compound  space group  case  functional  result
HfTiC2  R-3m  Nb substituting for Hf, 25% Nb  DFT (r2SCAN)  lattice parameter along the a axis 3.166 Å; c-axis lattice parameter 15.44 Å; average distance from the impurity site to the 6 nearest atoms 2.244 Å; relative variation of the volume per atom -1.463 %
beta-Sn3N4  P63/m, no. 176  C-on-N substitution (site 2 of 2), sublattice concentration 1/16  DFT (PBEsol)  lattice parameter along the a axis 8.898 Å; c-axis lattice parameter 3.427 Å; average distance from the impurity site to the 3 nearest atoms 2.101 Å; relative variation of the volume per atom 1.295 %
Ga3Al3P5As  P1, no. 1  -  DFT (PBE)  lattice parameter along the a axis 3.922 Å; unit cell dimension b 6.786 Å; c-axis lattice parameter 10.37 Å
AlP  Imm2, no. 44  Te-on-P substitution, doped at 1 in 16, biaxially strained by +0.8% in the (110) plane  DFT (PBE)  lattice parameter along the a axis 3.910 Å; unit cell dimension b 3.924 Å; c-axis lattice parameter 5.550 Å; average distance from the impurity site to the 4 nearest atoms 2.707 Å; relative variation of the volume per atom 0.903 %